We ran r2SCAN+rVV10 on SrCdBi2 in I4/mmm and found that its first-neighbor distance r(Cd–Bi) is 3.03 Å, its nearest-neighbour Bi–Bi distance is 3.26 Å and its first-neighbor distance r(Sr–Bi) is 3.47 Å.

We ran r2SCAN on Sr₂Ag₄InGe₃ in P4̄m2, tetragonal and found that its Sr 4d PDOS at EF (states/eV/Sr atom) is 0.39, its Ag 4d PDOS at EF (states/eV/Ag atom) is 0.093, its In 5s PDOS at EF (states/eV/In atom) is 0.084, its In 5p PDOS at EF (states/eV/In atom) is 0.44, its Ge 4s PDOS at EF (states/eV/Ge atom) is 0.035 and its Ge 4p PDOS at EF (states/eV/Ge atom) is 0.65.

We ran r2SCAN+rVV10 on C₁₆H₁₃BrO in P1̄, triclinic and found that its avg. Bader charge (C) is 0.03 e, its avg. Bader charge (H) is 0.06 e, its avg. Bader charge (O) is -1.19 e and its avg. Bader charge (Br) is -0.11 e.

When Eu3BiHf4O14 in R-3m is calculated with r2SCAN, the Bi 6p electron count per atom (filled states) is 1.2, the centre of gravity of the occupied Bi 6p states with respect to the top of the valence band is -3.86 eV, the Hf 5d electron count per atom (filled states) is 1.7, the centre of gravity of the occupied Hf 5d states with respect to the top of the valence band is -3.30 eV, the O 2p electron count per atom (filled states) is 4.9 and the centre of gravity of the occupied O 2p states with respect to the top of the valence band is -2.27 eV.

When TiPt₃Zn₂ in P4/mmm, tetragonal is calculated with r2SCAN, the calculated energy band gap is 0.0 eV.

When LaCu₂Si in P6₃/mmc, hexagonal is calculated with r2SCAN, the CIELAB lightness L* is 76, the CIE 1976 a* coordinate is -8, the CIE b* is 7 and the CIELAB chroma C* is 11.

When C5H6OS2 in Pna21 is calculated with r2SCAN + SOC, the SOC-induced valence-band spin splitting is 0.00 meV and the conduction band spin-splitting energy is 0.00 meV.

When SrIrGa₂ in R3̄m, rhombohedral is calculated with r2SCAN, the ε2^inter(0.5 eV) is 7.4, the ε2^inter(0.75 eV) is 20, the ε2^inter(1 eV) is 20, the ε2^inter(1.25 eV) is 32, the ε2^inter(1.5 eV) is 24 and the ε2^inter(2 eV) is 11.